NaGdO2 (R-3m) | DFT-PBEsol | highest spin magnetic moment among all atomic sites 6.770 μ_B
AgH<sub>4</sub>WNTe<sub>4</sub> (I-4) | TASK | photon energy at which the absorption coefficient reaches 10 μm⁻¹ 1.345 eV | R at 589 nm 27.26 % | 589 nm refractive index 2.749 | imaginary part of the refractive index at 589 nm 1.031 | 193 nm refractive index 1.881 | imaginary part of the refractive index at 193 nm 0.978